1. rhombohedral Bi (R-3m), (11-20) surface, 13.7 Å film: PBE+D3(BJ) N(E) within ~0.2 eV of EF 0.312 states/eV per atom
2. CrB-type CaSi (001) (Cmcm), 5.8 Å film: revPBE+D3(BJ) N(E) within ~0.2 eV of EF 1.092 states/eV per atom